DFT results

At the DFT-LDA level, Ag$_{2}$N$_{2}$Ti (#164) shows a density of states within about 0.2 eV of the Fermi level of 0.242 states/eV per atom.
According to vdW-DF3-opt2, θ-TaN (P-6m2) (-3.6% biaxial strain in the (10-10) plane, other dimensions held) has a density of states within about 0.2 eV of the Fermi level of 0.041 states/eV per atom, an energy relative to the unstrained cell of 85.65 meV/atom and a mean in-plane stress, positive in tension of -38.35 GPa.